First-principles data

Ca incorporated on the Ga sublattice (CaGa) in Ga2S2Te (space group I41md) (25% Ca doping) was studied in DFT-PBEsol, where its calculated maximum bandgap in the neighbourhood of the Fermi energy equals 1.075 eV and its calculated HOMO-LUMO energy gap ΔEHL equals 0.165 eV.